HSE06 ΔSCF on r2SCAN+rVV10 geometries run on amorphous SiO2 with 4.1 OH per nm², B atom (in BCl2; bonded to 2 Cl, and to O of the surface) of the adsorbed product of the step O-H* + BCl3 → O-BCl2* + HCl, coverage 0.69 per nm² (remark: its lab check passed, but had no case like this; one small patch, and a learned potential made the glass; the surface is metastable, as it has a lower form; the product may have lower forms) finished: B 1s BE (vs. E_vac of the adsorbate-free surface, one-point calibration to experiment) = 199.39 eV
r2SCAN ΔSCF on r2SCAN+rVV10 geometries run on bare, unpassivated (001) surface of the C54 polymorph of TiSi₂, B atom (bonded to 3 Cl, and to Si of the surface) of intact adsorbed BCl3, coverage 0.64 per nm² (remark: its lab check passed, but had no case like this; the thin slab distorts; the surface is metastable, as it has a lower form) finished: binding energy Eb of the boron 1s level with respect to the Fermi energy after calibration to one experimental line = 191.53 eV